Simulation summary

zincblende GaAs, missing As atom paired with a substitutional N impurity at the As site, charge 0, spin 1/2, about C1 symmetry, nucleus: Ga with 3 As at 2.49 to 2.60 Å and 1 Ga at 2.90 Å, 4.12 Å from the atom with the most spin | HSE (remark: this charge is never the stable one) | Voronoi spin population of the atom: 0.042 electrons | integrated s spin density inside the atomic PAW sphere: 0.019 electrons | integrated p spin density inside the atomic PAW sphere: 0.016 electrons | d-orbital spin population in the atom's PAW sphere: 0.001 electrons
gaseous AlC9H23N2, the monomer of Al2(tBu)4(CH5N2)2 (CH5N2 has SMILES C[N-]N), from the crystal with space group P21/c, 2 formula units per primitive cell, an ordered model of a disordered crystal | rev-vdW-DF2 | μ: 2.65 D
an α-In2Se3-type monolayer of Ga2Se3, at -4% biaxial strain, uniform polarization reversal at fixed lattice | r²SCAN (remark: not checked against measurements) | switching barrier: 89.49 meV per 5-atom cell
a-Si3N4 with 4.3 NH2/nm² and 4.3 NH/nm², tris(dimethylamino)(methyl)silane adsorbed, 1.16 nm² cell | r²SCAN+rVV10 (remark: one patch of a glass that a learned potential made; the slab has a lower form) | shortest adsorbate–surface N–H distance (N of the adsorbate, H of the surface): 2.19 angstrom | sum of the Bader net atomic charges over the adsorbed molecule: 0.00 e
amorphous WO3 with 4.1 OH/nm² (model of the native oxide on W), reaction MoCl5 → MoCl4* + Cl* at a full inhibitor layer of butylphosphonic acid (bound by BuPO3H2 + OH* → PC4H10O3* + H2O; 1.4 per nm²), less one molecule per cell,, 1.46 nm² cell, gas at 10 Pa | transition-state theory on HSE06-D3(BJ)//r²SCAN+rVV10 (remark: not checked against measurements; an unconfirmed saddle; one patch of a glass that a learned potential made; the product can fall back, so it assumes a further step that takes 1 s; with estimated vibrations) | log10(r_net / s⁻¹) per site at 250 °C, competing reactions neglected: -4.2 | log10(r_net / s⁻¹) per site at 400 °C, competing reactions neglected: -6.2 | log10(r_net / s⁻¹) per site at 550 °C, competing reactions neglected: -7.5
NbVP (space group No. 62), r2SCAN structure, axes b < a < c | LAK + Boltzmann transport with a constant mean free path (remark: the same calculation in r2SCAN missed its lab check) | 1/(e·abs(mean R_H)) at 295 K: 3.75 ×10²² cm⁻³ | Hall mobility per nm of mean free path at 295 K: 1.43 cm² V⁻¹ s⁻¹
amorphous InGaZnO4 quenched at 3 K/ps, O atom (bonded to 1 In, 1 Ga and 2 Zn at 1.94 to 2.15 Å), defect-free, quenched sample 3 | HSE06 on r²SCAN geometries (remark: such values missed their lab check; a learned potential made the glass) | C_Q(¹⁷O): 2.93 MHz
diamond-cubic Ge, interstitial H paired with Sn at a substitutional site, net spin 0 μB at charge +1 and 1 μB at charge 0, in a metastable form at charge +1 | HISS (remark: one charge is never the lowest (negative U); the pair isn't bound at some charges; one charge would lose its carrier to a band; such values missed their lab check) | lattice relaxation energy in charge state +1, starting from the relaxed structure of charge state 0: 0.09 eV | Huang–Rhys factor on the q = +1 potential energy surface, starting from the q = 0 structure: 8.3 | effective vibrational energy ħΩ of the charge +1 state along the +1/0 configuration coordinate: 11 meV | lattice relaxation energy in charge state 0, starting from the relaxed structure of charge state +1: 0.13 eV | Huang–Rhys factor on the q = 0 potential energy surface, starting from the q = +1 structure: 9.8 | effective vibrational energy ħΩ of the charge 0 state along the +1/0 configuration coordinate: 13 meV
adsorbed MoBr3 on Mo(111) | detailed balance with unit sticking on rev-vdW-DF2 (remark: this method missed its lab check on binding energies; some starts fell apart, so it may be short-lived) | common logarithm of the desorption rate coefficient k_des in s⁻¹ at 200 °C: -61.2 | common logarithm of the desorption rate coefficient k_des in s⁻¹ at 300 °C: -47.3 | common logarithm of the desorption rate coefficient k_des in s⁻¹ at 400 °C: -37.7
gas-phase reaction [Ge(OMe)2]2 → 2 Ge(OMe)2 | a collision-limit estimate on CCSD(T)//PBE0-D3(BJ) (remark: not checked against measurements) | upper limit of log10 k∞ (k∞ in s⁻¹) at 200 °C: 8.0 | upper limit of log10 k∞ (k∞ in s⁻¹) at 300 °C: 10.0 | upper limit of log10 k∞ (k∞ in s⁻¹) at 400 °C: 11.4
amorphous multicomponent oxide with In, Ga and Zn cations in a mole ratio of 1:2:1, Ga atom (bonded to 4 O and 1 H; to 5 O without the defect; 2.06 Å from the defect) at interstitial H (charge -1; as H on metal; nearest metals Zn at 1.5 Å, Ga at 2.1 Å, In at 3.3 Å, Zn at 3.4 Å and Ga at 3.5 Å) | r²SCAN (remark: such values missed their lab check; a learned potential made the glass; usually not the lowest form at this charge; includes a lasting rearrangement of the glass) | C_Q(⁷¹Ga): -10.9 MHz | quadrupolar asymmetry parameter η_Q: 0.76
clean (0001) facet of Ru, inhibitor layer of (diethylamino)trimethylsilane (bound by SiMe3(NEt2) → SiC7H18N* + ½ H2), 1.57 nm² cell, 0.6 molecules per nm² | r²SCAN+rVV10 (remark: a molecule has in effect broken) | work function φ: 3.97 eV